Simulation summary

When AlAsGaSb in R3m is calculated with PET-OMAD-S (machine-learned potential), the lowest zone-centre optic mode frequency (negative when imaginary) is 52.69 cm^-1.
We ran r2SCAN meta-GGA on Hf3Nb2O10 in I4/mmm (-2.4% biaxial strain in the (001) plane) (remark: doubtful: the average over energy may be far from the value at the Fermi level itself, and can even change the other way) and found that its density of states N(E) averaged over approximately E_F ± 0.4 eV is 0.537 states/eV per atom.
When Pt₄YZr in F-43m (P = 15 GPa) is calculated with DFT (PBEsol), the density of states N(E) averaged over approximately E_F ± 0.2 eV is 0.571 states/eV per atom.
When Cr₂FeNRu in P4/mmm (P = 4.5 GPa) is calculated with DFT (PBEsol), the calculated bandgap energy is 0.00 eV.
When ordered Sc₀.₅In₀.₅N in R-3m is calculated with r2SCAN meta-GGA, the atomic volume is 12.1 Å³ per atom.
We ran DFT (PBEsol) on Ba₃O₉SnTi₂ in Cmmm and found that its calculated bandgap energy is 2.34 eV.
We ran DFT (PBEsol) on TiNbSi2 in P4/mmm (remark: doubtful: it includes the strain energy of another functional's geometry) and found that its heat of formation is -0.38 eV atom⁻¹.
We ran DFT (PBEsol) on HfO₆Sr₂Ti in P4/mmm (remark: doubtful) and found that its heat of formation is -3.36 eV atom⁻¹.